Calculated properties

PET-OMAD-S (machine-learned potential) gives tungsten mononitride (space group P63mc, no. 186) ((0001) plane strained biaxially by +0.8%) an E_strained − E_unstrained of 2.129 meV atom⁻¹ and an average in-plane stress (tensile positive) of 4.149 GPa.

SevenNet-l3i5 (machine-learned potential) predicts that NiCo4Ge2 (space group R-3m, no. 166) ((0001) plane strained biaxially by +0.75%) has an E_strained − E_unstrained of 1.470 meV atom⁻¹ and an average in-plane stress (tensile positive) of 2.518 GPa.

Stillinger-Weber (force field) gives CdZnSe2 (space group P3m1, no. 156) ((0001) plane strained biaxially by -3.6%) an E_strained − E_unstrained of 26.41 meV atom⁻¹ and an average in-plane stress (tensile positive) of -4.619 GPa.

DFT-PBEsol predicts that Cd4HgS4Te (space group Cm, no. 8) ((001) in-plane biaxial strain of +1.6%, no out-of-plane cell relaxation) (remark: doubtful: two programs disagree under PBEsol) has an E_strained − E_unstrained of 4.437 meV atom⁻¹.

PET-MAD-S 1.6 (machine-learned potential) predicts that SrMg2Sb2O8 (space group R-3, no. 148) ((0001) plane strained biaxially by +1.5%) has an E_strained − E_unstrained of 3.691 meV atom⁻¹ and an average in-plane stress (tensile positive) of 2.892 GPa.

DFT-r2SCAN predicts that indium disilicate (space group Fd-3m, no. 227) ((001) in-plane biaxial strain of +2%, no out-of-plane cell relaxation) (remark: doubtful: two programs disagree under PBEsol) has an E_strained − E_unstrained of 13.41 meV atom⁻¹.

PET-OMAD-S (machine-learned potential) gives InWN3 (space group Pmc21) (+2% biaxial strain in the (001) plane) an E_strained − E_unstrained of 7.700 meV atom⁻¹ and an average in-plane stress (tensile positive) of 4.678 GPa.

r2SCAN+D3(BJ) predicts that HfSnSe4 (space group P-3m1) (-1% biaxial strain in the (0001) plane) has an E_strained − E_unstrained of 2.407 meV atom⁻¹ and an average in-plane stress (tensile positive) of -1.487 GPa.

GFN1-xTB (tight binding) gives TaW7 (space group C2/m) (+0.8% uniaxial strain along [100]) an E_strained − E_unstrained of 1.638 meV atom⁻¹ and a stress along the uniaxial loading direction (positive for tension) of 3.901 GPa.

PET-MAD-S 1.6 (machine-learned potential) predicts that LaY5As6 (space group C2/m, no. 12) ((010) in-plane biaxial strain of +2%, no out-of-plane cell relaxation) has an E_strained − E_unstrained of 10.51 meV atom⁻¹ and an average in-plane stress (tensile positive) of 3.137 GPa.

MACE-MPA-0 (machine-learned potential) predicts that Mn2Pt5Co (space group P3m1, no. 156) ((0001) plane strained biaxially by +1.5%) has an E_strained − E_unstrained of 6.012 meV atom⁻¹ and an average in-plane stress (tensile positive) of 4.173 GPa.

rev-vdW-DF2 predicts that TiS3 (space group P21/m) (+4.5% shear strain between [010] and [001]) has an E_strained − E_unstrained of 2.497 meV atom⁻¹ and a σ_shear of 0.944 GPa.

PET-OMAD-S (machine-learned potential) gives CdGa4P4S (space group R3m, no. 160) ((10-10) plane strained biaxially by -0.75%) an E_strained − E_unstrained of 1.048 meV atom⁻¹ and an average in-plane stress (tensile positive) of -1.097 GPa.

PET-OMat-S (machine-learned potential) gives Cu3AsTe4 (space group Pmn21, no. 31) ((001) plane strained biaxially by +1.5%) an E_strained − E_unstrained of 3.290 meV atom⁻¹ and an average in-plane stress (tensile positive) of 1.308 GPa.

vdW-DF-cx predicts that potassium hexafluorogermanate (space group P-3m1, no. 164) ((0001) in-plane biaxial strain of +2.4%, no out-of-plane cell relaxation) has an E_strained − E_unstrained of 3.802 meV atom⁻¹ and an average in-plane stress (tensile positive) of 1.609 GPa.

PET-OMat-S (machine-learned potential) predicts that Hf2Te (space group C2/m, no. 12) ((001) plane strained biaxially by +2%) has an E_strained − E_unstrained of 9.099 meV atom⁻¹ and an average in-plane stress (tensile positive) of 2.881 GPa.

PET-OMat-S (machine-learned potential) predicts that Fe4Ni3 (space group I4/mmm, no. 139) (uniaxial strain ε = -3.6% along [001]) has an E_strained − E_unstrained of 7.298 meV atom⁻¹ and a stress along the uniaxial loading direction (positive for tension) of -5.143 GPa.

PET-OMat-S (machine-learned potential) predicts that Rb2MnFeC6N6 (space group Fm-3m) (+1% uniaxial strain along [111]) has an E_strained − E_unstrained of 0.047 meV atom⁻¹ and a stress along the uniaxial loading direction (positive for tension) of 0.158 GPa.

DFT-PBEsol predicts that PtZn7 (space group Fm-3m, no. 225) ((110) in-plane biaxial strain of +1.5%, no out-of-plane cell relaxation) (remark: doubtful) has an E_strained − E_unstrained of 4.375 meV atom⁻¹.

SevenNet-l3i5+D3(BJ) (machine-learned potential) gives AlGaTe2 (space group Cm, no. 8) ((001) plane strained biaxially by -1.5%) an E_strained − E_unstrained of 3.448 meV atom⁻¹ and an average in-plane stress (tensile positive) of -1.199 GPa.

MACE-MPA-0 (machine-learned potential) predicts that La4CoBiSb (space group Amm2) (+1.5% uniaxial strain along [100]) has an E_strained − E_unstrained of 1.234 meV atom⁻¹ and a stress along the uniaxial loading direction (positive for tension) of 0.859 GPa.

DFT-r2SCAN predicts that β-magnesium molybdate (space group C2/m, no. 12) ((001) in-plane biaxial strain of -2.25%, no out-of-plane cell relaxation) has an E_strained − E_unstrained of 10.84 meV atom⁻¹ and an average in-plane stress (tensile positive) of -5.623 GPa.

PET-OMat-S (machine-learned potential) gives Hf2RuAl3 (space group P63/mmc, no. 194) (uniaxial strain ε = +3.6% along [11-20]) an E_strained − E_unstrained of 11.96 meV atom⁻¹ and a stress along the uniaxial loading direction (positive for tension) of 6.121 GPa.

HISS gives Ge13SiC2 (space group Cm, no. 8) (uniaxial strain ε = -2% along [001]) an E_strained − E_unstrained of 3.975 meV atom⁻¹ and a stress along the uniaxial loading direction (positive for tension) of -3.482 GPa.

MACE-MPA-0 (machine-learned potential) predicts that TiWAl6 (space group C2/m, no. 12) (uniaxial strain ε = +1% along [100]) has an E_strained − E_unstrained of 1.195 meV atom⁻¹ and a stress along the uniaxial loading direction (positive for tension) of 2.554 GPa.

PET-OMat-S (machine-learned potential) gives Ti2Ga (space group Cmcm, no. 63) (applied [001]–[100] shear of +4.5%) an E_strained − E_unstrained of 6.673 meV atom⁻¹ and a σ_shear of 2.922 GPa.

DFT-PBEsol gives Ta2TiSi3C6 (space group P3m1, no. 156) ((11-20) plane strained biaxially by +1%) an E_strained − E_unstrained of 3.039 meV atom⁻¹ and an average in-plane stress (tensile positive) of 4.057 GPa.

DFT-HSE06 gives B20 CoSi (space group P213) (+2% uniaxial strain along [111], other dimensions held) an E_strained − E_unstrained of 4.874 meV atom⁻¹ and a stress along the uniaxial loading direction (positive for tension) of 7.511 GPa.

PET-OMat-S (machine-learned potential) gives Ni2GeS4 (space group Fd-3m, no. 227) ((001) plane strained biaxially by +3%) an E_strained − E_unstrained of 5.043 meV atom⁻¹ and an average in-plane stress (tensile positive) of 1.831 GPa.

DFT-r2SCAN predicts that arsenopyrite-type iridium pernitride ((100) plane strained biaxially by -1.5%) (remark: doubtful: two programs disagree under PBEsol) has an E_strained − E_unstrained of 12.93 meV atom⁻¹.

DFT-r2SCAN gives Cs2LiRhF6 (space group P-3m1, no. 164) (uniaxial strain ε = +1% along [11-20]) an E_strained − E_unstrained of 0.031 meV atom⁻¹ and a stress along the uniaxial loading direction (positive for tension) of 0.361 GPa.

MACE-MPA-0 (machine-learned potential) gives perovskite lanthanum titanium trioxide (space group Pnma, no. 62) (applied [010]–[001] shear of +2.25%) an E_strained − E_unstrained of 1.266 meV atom⁻¹ and a σ_shear of 1.441 GPa.